Q: What does DFT-r2SCAN give for Ni diffusing interstitially in monoclinic HfO2 (charge state 0)?
A: The ΔEm for migration in the (1 0 0) plane is 1.83 eV and the Em (3D, upper bound) is 3.07 eV.

Q: What does DFT-r2SCAN give for the (010) surface plane of Ga2TaSbO8 in Cmmm (top layer 2 O, then Ga2TaSbO4)?
A: The surface relaxation Δz of the outer O atoms (relative to the slab center, outward positive) is 0.02 Å.

Task: estimate the DFT-r2SCAN result for the (0001) surface plane of NiAs-type CoSe (top layer half a layer of Se, then Co).
Answer: magnetization integrated within the sphere around each topmost Co atom 1.69 Bohr magnetons

Task: estimate the r2SCAN with HSE06 band edges result for a S self-interstitial (S_i) in CdZn2S3 in Cc.
Answer: free-to-bound emission linewidth at 300 K (electron capture in charge state +1) 0.36 eV

Q: What does r2SCAN+rVV10 give for PtSiBi in R-3m?
A: The layer strain upon isolation from the bulk is -0.9 %, the layer-to-layer distance in the crystal is 9.21 Å and the shortest interlayer contact is 3.60 Å.

Task: estimate the DFT-r2SCAN result for the (001) surface plane of Mg6Sn2Ge in Immm (top layer half a layer of Mg2Ge, then Mg2Sn, from the bulk band edges).
Answer: E_vac − E_CBM 3.3 eV

Task: estimate the r2SCAN+rVV10 result for the (110) surface plane of Cs2PtCl4 in P4/mmm (top layer half a layer of Cs, then Cl).
Answer: specific surface energy 0.3 J m⁻²

Task: estimate the DFT-r2SCAN result for a cadmium divacancy (Vac_Cd–Vac_Cd) in zinc-blende CdTe in F-43m (remark: v_Cd–v_Cd can rearrange into a lower defect).
Answer: metastable (-1/-2) charge transition level above the VBM 0.34 eV